According to LAK with a full core hole on r2SCAN geometries, an O atom (neighbours Zn at 1.94 Å (which has 4 O), In at 2.07 Å (6 O), In at 2.10 Å (6 O)) in amorphous phase of InGaZnO$_{4}$ (3 K/ps quench) (defect-free, quenched sample 3, 1 eV broadening, energy scale calibrated to ZnO's measured peak) (remark: such values missed their lab check; a learned potential made the glass) has an oxygen K-edge absorption peak energy (5th of 5 peaks) of 547.2 eV.